Simulation summary

HSE06 hybrid DFT gives NiC₂N₂SeS (space group Cm, no. 8) (120° magnetic spiral) (remark: doubtful) a total energy relative to the ferromagnetically initialised calculation of 15.69 meV per Ni atom.

revPBE0 gives LaNiO₆Br (space group P312, no. 149) (120° magnetic spiral) (remark: doubtful: the k-mesh, or the interpolation on it, may be too coarse) a total energy relative to the ferromagnetically initialised calculation of -8.646 meV per Ni atom.

HSEsol gives KNiGaF₆ (space group P312, no. 149) (up-up-down spin configuration) (remark: doubtful: the k-mesh, or the interpolation on it, may be too coarse) a total energy relative to the ferromagnetically initialised calculation of -0.349 meV per Ni atom.